Calculated properties

Crystal	Case	Method	Remark	Result
hydroxylated monoclinic HfO2(-111) slab with surface densities of 2.3 terminal OH, 2.3 bridging OH and 2.3 H2O per nm²	etch step *Hf + *OH + HF(g) + H2O(g) → *Hf-F + H2O(g) + H2O(g) (HF turning OH into H2O, with H2O as the proton's relay), lateral cell area of 1.31 nm²	rev-vdW-DF2//r2SCAN+rVV10	not checked against measurements; a better way to the gas may need less	total desorption energy of both volatile products 1.71 eV
a-SiO2 surface at a coverage of 4.1 Si-CH3 nm⁻²	etch step (*O)2Si(CH3)2 + HF(g) + H2O(g) → (*O)2SiF(CH3) + CH4(g) + H2O(g) (HF replacing CH3, with H2O as the proton's relay), Si site with initial bond lengths Si-O 1.64, 1.65 Å and Si-C 1.84, 1.85 Å, breaking the 1.85 Å bond, 1.45 nm² cell	HSE06-D3(BJ)//r2SCAN+rVV10 with a CCSD(T) cluster correction	not checked against measurements; a better way to the gas may need less; may include the release of crowding strain; one patch of a glass that a learned potential made; one site of one small amorphous model	energy cost of releasing both volatile products from the surface into the gas phase 0.46 eV